the PbYbLi (11$\bar{2}$0) surface [P$\bar{6}$m2] (9.7 Å thick film) was studied in HSE06, where its work function Φ equals 3.58 eV.
Within MVS, the Ni$_{2}$TaTiSi$_{2}$ (010) surface [Amm2] (7.9 Å thick film) is found to have a work function Φ of 4.50 eV.
the Pt$_{2}$MnZr (100) surface [I$\bar{4}$m2] (7.8 Å thick film) was studied in PBEsol, where its work function Φ equals 4.35 eV.
Within HSE06, the InAu$_{2}$Lu$_{2}$ (100) surface [P4/mbm] (3.9 Å thick film) is found to have a work function Φ of 3.66 eV.
Within HSEsol, the Pd$_{2}$PtLa$_{2}$ (010) surface [Immm] (13.3 Å thick film) is found to have a work function Φ of 3.38 eV.
The (001) surface of TaPt2 [I4/mmm] (16.8 Å film) was studied in r²SCAN+SOC, where its work function Φ equals 5.35 eV.
The (0001) surface of Ir2In3 [P-3m1] (11.0 Å film) was studied in v2-sregTM, where its work function Φ equals 4.44 eV.
Within r²SCAN, the ZnSc$_{2}$ (100) surface [I4/mmm] (8.1 Å thick film) is found to have a work function Φ of 3.33 eV.
Within MS0, a freestanding sheet of Sb$_{3}$Se$_{4}$ [R$\bar{3}$m] (1-layer) (remark: doubtful) is found to have a work function Φ of 4.55 eV.
Within r²SCAN+SOC, the Pt$_{5}$Rh$_{2}$Mo$_{2}$ (100) surface [C2/m] (16.5 Å thick film) is found to have a work function Φ of 5.03 eV.
Within r²SCAN+SOC, the GaZnNb (100) surface [P4/nmm] (5.5 Å thick film) is found to have a work function Φ of 4.51 eV.
the PdSr$_{3}$Ba$_{2}$ (010) surface [Immm] (11.9 Å thick film) was studied in r²SCAN, where its work function Φ equals 2.45 eV.
The (010) surface of CoPdNi3 [Cm] (6.4 Å film) was studied in HSE06 (remark: doubtful: the cells may be in different spin or electronic states, so their differences needn't come from the stated change), where its work function Φ equals 4.10 eV.
Within LDA, the Y$_{2}$GeAs (001) surface [Cmcm] (7.9 Å thick film) is found to have a work function Φ of 3.60 eV.
the PdPt$_{2}$Sr$_{6}$ (11$\bar{2}$0) surface [P$\bar{3}$1m] (11.0 Å thick film) was studied in HSE06, where its work function Φ equals 2.51 eV.
the Co$_{3}$NbTi$_{2}$ (001) surface [Imma] (17.6 Å thick film) was studied in r²SCAN, where its work function Φ equals 4.27 eV.